First-principles data

DFT-r2SCAN gives Ba8PdPtAu2 [P2/m, No. 10] a states at the Fermi level of 0.56 per eV per atom.
DFT-r2SCAN predicts that Ti6FeAl2 [P-62m, No. 189] has a states at the Fermi level of 0.99 per eV per atom.
DFT-r2SCAN predicts that Sc5MgRh6 [Immm, No. 71] has a states at the Fermi level of 0.26 per eV per atom.
r²SCAN+rVV10 gives La6Sb3AsS2 [C2/m, No. 12] a states at the Fermi level of 0.37 per eV per atom.
DFT-r2SCAN predicts that Nb3Fe5B2 [P4/mbm, No. 127] has a states at the Fermi level of 0.33 per eV per atom.
DFT-r2SCAN predicts that MnNi2ZnN [P4/mmm, No. 123] has a states at the Fermi level of 0.44 per eV per atom.
r²SCAN+U+rVV10 gives Ag2MnBr6 [Pnnm, No. 58] a states at the Fermi level of 0.61 per eV per atom.
DFT-r2SCAN gives NaAlGe [P4/nmm, No. 129] a states at the Fermi level of 0.10 per eV per atom.
DFT-r2SCAN gives Y3Sc2S7 [C2/m, No. 12] a states at the Fermi level of 0.12 per eV per atom.
DFT-r2SCAN gives Ba2Au6GaSi [Fm-3m, No. 225] a states at the Fermi level of 0.25 per eV per atom.
DFT-r2SCAN gives Ba2AuZn6Ga [C2/m, No. 12] a states at the Fermi level of 0.40 per eV per atom.
r²SCAN+rVV10 gives Ag3Sn2GeTe6 [C2/m, No. 12] a states at the Fermi level of 0.24 per eV per atom.
DFT-r2SCAN predicts that Ba3YSn2O9 [P-3m1, No. 164] has a states at the Fermi level of 0.39 per eV per atom.
DFT-r2SCAN predicts that Mg2Ag7Zn2 [Imm2, No. 44] has a states at the Fermi level of 0.27 per eV per atom.
DFT-r2SCAN gives NbNiRh2 [P4/mmm, No. 123] a states at the Fermi level of 0.40 per eV per atom.
DFT-r2SCAN predicts that Zr5Cu4Zn [P4/mmm, No. 123] has a states at the Fermi level of 0.60 per eV per atom.
DFT-r2SCAN predicts that Ti3Ni4Zn [R-3m] has a states at the Fermi level of 0.81 per eV per atom.
r²SCAN+rVV10 predicts that TlEu2S3 [P-3m1] has a states at the Fermi level of 1.16 per eV per atom.
DFT-r2SCAN predicts that Pd6PtIn2 [Fmmm, No. 69] has a states at the Fermi level of 0.44 per eV per atom.
DFT-r2SCAN predicts that LaCo3Si2 [Imma] has a states at the Fermi level of 0.24 per eV per atom.
DFT-r2SCAN predicts that Mg14CuGa [P-6m2, No. 187] has a states at the Fermi level of 0.29 per eV per atom.
DFT-r2SCAN gives Sr3Ir7Zn2 [R-3m, No. 166] a states at the Fermi level of 0.65 per eV per atom.
DFT-r2SCAN gives LiPaZrS4 [Imma, No. 74] a states at the Fermi level of 0.46 per eV per atom.
DFT-r2SCAN gives V2Mo3 [R-3m, No. 166] a states at the Fermi level of 0.57 per eV per atom.